First-principles data

We ran r²SCAN+D3(BJ) on Br1 H6 I1 S2 (space group R3m, #160) (remark: doubtful: it relaxed to a cell whose proportions differ from the given one's by over 8%) and found that its mean atomic volume is 16.6 Å3/atom.